Computed values

crystal; system; functional; remark; result
hydroxylated (-111) surface of monoclinic HfO2 (2.3 terminal OH/nm², 2.3 bridging OH/nm², 2.3 H2O/nm²); C atom (bonded to H and 2 C) of intact adsorbed acetylacetone (enol), coverage 0.76 per nm²; r2SCAN ΔSCF on r2SCAN+rVV10 geometries; "its lab check passed, but had no case like this; at best metastable, as a reacted form is lower"; EB(C 1s) (adsorbate-free surface E_vac = 0, calibrated to one experimental line) 290.37 eV
α-cristobalite SiO2(101) with 4.9 single silanols per nm²; "C atom (bonded to 2 H, C and Al; C-C 1.54 Å, C-Al 1.97 Å) of intact adsorbed AlEt2Cl, coverage 0.61 per nm²"; r2SCAN ΔSCF on r2SCAN+rVV10 geometries; its lab check passed, but had no case like this; EB(C 1s) (adsorbate-free surface E_vac = 0, calibrated to one experimental line) 288.96 eV
clean Ru(0001) surface; "C atom (bonded to H and 2 C, and to Ru of the surface; C-C 1.44 to 1.46 Å, C-surface Ru 2.24 Å) of intact adsorbed Ru(acac)3, coverage 0.63 per nm²"; RPBE ΔSCF on r2SCAN+rVV10 geometries; "its lab check passed, but had no case like this; partly dissociated, with a bond stretched by over 18%"; C 1s binding energy (referenced to the Fermi level, calibrated to one measured line) 284.27 eV